First-principles data

[r2SCAN] K2 O7 Si2 Sn2 [P-3m1, trigonal], evaluated at temperature T = 600 K: frequency below which phonons contribute 50% of κL in 100 nm grains = 71 cm-1, frequency below which phonons contribute 90% of κL in 100 nm grains = 443 cm-1
[r²SCAN+rVV10] YCuTe2 [P3m1], at 300 K: frequency below which phonons contribute 50% of κL in 100 nm grains = 47 cm-1, frequency below which phonons contribute 90% of κL in 100 nm grains = 93 cm-1
[r2SCAN] MgHfNi2Bi2 [I-42d], at 600 K: frequency below which phonons contribute 50% of κL in 100 nm grains = 55 cm-1, frequency below which phonons contribute 90% of κL in 100 nm grains = 103 cm-1
[r2SCAN] As2 O7 Ti1 [C2/c, monoclinic], evaluated at temperature T = 300 K: frequency below which phonons contribute 50% of κL in 100 nm grains = 84 cm-1, frequency below which phonons contribute 90% of κL in 100 nm grains = 263 cm-1
[r2SCAN] As1 Ca1 F1 Fe1 [P4/nmm, tetragonal], evaluated at temperature T = 300 K: frequency below which phonons contribute 50% of κL in 100 nm grains = 99 cm-1, frequency below which phonons contribute 90% of κL in 100 nm grains = 251 cm-1
[r²SCAN+rVV10] Hg1 Se3 Zn2 [Cc, monoclinic], evaluated at temperature T = 300 K: frequency below which phonons contribute 50% of κL in 100 nm grains = 59 cm-1, frequency below which phonons contribute 90% of κL in 100 nm grains = 107 cm-1
[r2SCAN] Na2Ge3P3 [C2/m], at 300 K: frequency below which phonons contribute 50% of κL in 100 nm grains = 56 cm-1, frequency below which phonons contribute 90% of κL in 100 nm grains = 150 cm-1
[r2SCAN] Cd1 Ir1 O6 Sr3 [R-3c, rhombohedral], evaluated at temperature T = 300 K: frequency below which phonons contribute 50% of κL in 100 nm grains = 69 cm-1, frequency below which phonons contribute 90% of κL in 100 nm grains = 197 cm-1
[r²SCAN+U] Fe1 O6 V2 [C2/m, monoclinic], evaluated at temperature T = 300 K: frequency below which phonons contribute 50% of κL in 100 nm grains = 111 cm-1, frequency below which phonons contribute 90% of κL in 100 nm grains = 554 cm-1
[r²SCAN+rVV10] Ag1 As2 In3 S2 [P-4m2, tetragonal], evaluated at temperature T = 600 K: frequency below which phonons contribute 50% of κL in 100 nm grains = 54 cm-1, frequency below which phonons contribute 90% of κL in 100 nm grains = 133 cm-1
[r2SCAN] garnet-type Sr3In2Ge3O12, evaluated at temperature T = 600 K: frequency below which phonons contribute 50% of κL in 100 nm grains = 64 cm-1, frequency below which phonons contribute 90% of κL in 100 nm grains = 176 cm-1
[r2SCAN] In8 O8 Pt1 [Fm-3m, cubic], evaluated at temperature T = 600 K: frequency below which phonons contribute 50% of κL in 100 nm grains = 58 cm-1, frequency below which phonons contribute 90% of κL in 100 nm grains = 133 cm-1
[r2SCAN] Y4GeO8 [Pnma], at 300 K: frequency below which phonons contribute 50% of κL in 100 nm grains = 87 cm-1, frequency below which phonons contribute 90% of κL in 100 nm grains = 233 cm-1
[r²SCAN+U] Ge1 Mo1 O6 Ti1 [P-31c, trigonal], evaluated at temperature T = 600 K: frequency below which phonons contribute 50% of κL in 100 nm grains = 105 cm-1, frequency below which phonons contribute 90% of κL in 100 nm grains = 285 cm-1
[r2SCAN] Cu1 Ga3 P2 Se2 [P-4m2, tetragonal], evaluated at temperature T = 300 K: frequency below which phonons contribute 50% of κL in 100 nm grains = 76 cm-1, frequency below which phonons contribute 90% of κL in 100 nm grains = 128 cm-1
[r²SCAN+U] Ni1 O2 Se1 [P1, triclinic], evaluated at temperature T = 600 K: frequency below which phonons contribute 50% of κL in 100 nm grains = 50 cm-1, frequency below which phonons contribute 90% of κL in 100 nm grains = 160 cm-1
[r²SCAN+rVV10] S4 Se1 Te2 Y4 [C2/m, monoclinic], evaluated at temperature T = 600 K: frequency below which phonons contribute 50% of κL in 100 nm grains = 60 cm-1, frequency below which phonons contribute 90% of κL in 100 nm grains = 255 cm-1
[r2SCAN] B2 S4 Sr1 [Cccm, orthorhombic], evaluated at temperature T = 600 K: frequency below which phonons contribute 50% of κL in 100 nm grains = 165 cm-1, frequency below which phonons contribute 90% of κL in 100 nm grains = 297 cm-1
[r2SCAN] B2 Ba2 Cl1 O6 Yb1 [P21/m, monoclinic], evaluated at temperature T = 300 K: frequency below which phonons contribute 50% of κL in 100 nm grains = 49 cm-1, frequency below which phonons contribute 90% of κL in 100 nm grains = 189 cm-1
[r2SCAN] Mg1 Ni2 Sb2 Ti1 [I-42d, tetragonal], evaluated at temperature T = 300 K: frequency below which phonons contribute 50% of κL in 100 nm grains = 88 cm-1, frequency below which phonons contribute 90% of κL in 100 nm grains = 131 cm-1
[r²SCAN+U] Ge1 In2 Ni1 O6 [R3, rhombohedral], evaluated at temperature T = 600 K: frequency below which phonons contribute 50% of κL in 100 nm grains = 79 cm-1, frequency below which phonons contribute 90% of κL in 100 nm grains = 202 cm-1
[r²SCAN+U+rVV10] Br2 Fe2 O5 Sr3 [I4/mmm, tetragonal], evaluated at temperature T = 300 K: frequency below which phonons contribute 50% of κL in 100 nm grains = 89 cm-1, frequency below which phonons contribute 90% of κL in 100 nm grains = 329 cm-1
[r2SCAN] Ge1 Mg1 Na2 O4 [Pc, monoclinic], evaluated at temperature T = 600 K: frequency below which phonons contribute 50% of κL in 100 nm grains = 70 cm-1, frequency below which phonons contribute 90% of κL in 100 nm grains = 185 cm-1
[r²SCAN+U] Co2 O7 Pd2 [Fd-3m, cubic], evaluated at temperature T = 600 K: frequency below which phonons contribute 50% of κL in 100 nm grains = 91 cm-1, frequency below which phonons contribute 90% of κL in 100 nm grains = 309 cm-1